According to HSE03, LaAuGa2 (space group R-3m) has a volume of 22.4 Å³ per atom.

At the PBEsol level, Ag2HgSSnTe3 (space group Cm) (at 6 GPa) shows a volume of 26.1 Å³ per atom.

At the LDA level, Co2NiSi3 (space group P4/mmm) shows a volume of 10.3 Å³ per atom.

At the HSE06 level, BaCaMg6La4 (space group I4/mmm) shows a volume of 33.3 Å³ per atom.

At the r2SCAN+rVV10 level, Mg2CdZnO4 (space group Pmmm) shows a volume of 10.4 Å³ per atom.

At the SOGGA11-X level, GeI6TlY (space group P312) shows a volume of 45.0 Å³ per atom.

At the HSE06 level, InNSc2 (space group C2/m) shows a volume of 17.1 Å³ per atom.

According to r²SCAN, AlGaSi4Y4 (space group C2/m) has a volume of 20.4 Å³ per atom.